DFT results

| crystal | symmetry | case | functional | remark | E_form [eV] |
|---|---|---|---|---|---|
| Ti5Sn3 | P63/mcm | neutral Sn vacancy, 32-atom cell, Sn-rich | PET-OMat-S (machine-learned potential) | - | 3.27 |
| LaCrAsS | P4/nmm | neutral La vacancy, 32-atom cell, from the pure elements | PBE | doubtful: it includes the strain energy of another functional's geometry | 6.02 |
| Ba2SrTi3O9 | P4mm | neutral Ti vacancy (site 1 of 3), 30-atom cell, from the pure elements | PBEsol | - | 15.16 |
| Zn6S3SeTe2 | Pmm2 | neutral Li interstitial, 24-atom cell, from the pure elements | PBEsol | - | 0.50 |
| ordered In0.25Ga0.75P | R3m, rhombohedral | neutral antisite Ga on the P sublattice (site 3 of 4), 32-site supercell, all Δμ = 0 relative to the elemental phases | PBEsol | - | 2.20 |
| Al3As2Sb | P3m1, trigonal | neutral Al vacancy (site 3 of 6), 36-site supercell, all Δμ = 0 relative to the elemental phases | PET-OMat-S (machine-learned potential) | - | 3.26 |
| ordered Mg0.75Zn0.25S | Pm-3m, cubic | neutral native Zn interstitial, 32-site supercell, all Δμ = 0 relative to the elemental phases | r²SCAN | doubtful: it includes the strain energy of another functional's geometry | 2.06 |
| TiHf3C3N | R3m, rhombohedral | neutral Hf vacancy (site 1 of 3), 32-site supercell, all Δμ = 0 relative to the elemental phases | SevenNet-0 (machine-learned potential) | - | 6.55 |
| PdAu | R-3m, rhombohedral | neutral Au vacancy, 32-atom simulation cell, Au-rich chemical potentials | PET-OMAD-S (machine-learned potential) | - | 1.29 |
| β-tin Si | I41/amd, tetragonal | neutral O interstitial, 32-site supercell, all Δμ = 0 relative to the elemental phases | MACE-MPA-0 (machine-learned potential) | - | -1.64 |
| γ-MoC | - | neutral N interstitial, 36-atom simulation cell, Mo-rich chemical potentials | PW91 | doubtful: it includes the strain energy of another functional's geometry | 3.55 |
| cubic SrTiO3 | Pm-3m | neutral O vacancy, 40-atom cell, from the pure elements | SevenNet-l3i5+D3(BJ) (machine-learned potential) | - | 5.22 |